First-principles data

Formula & Space group & Method & Volumetric mass density [g cm⁻³] & Energy relative to competing phases [meV per atom] \\
\hline
NiAlMo2O8 & P1 & r2SCAN+U & 5.47 & 49 \\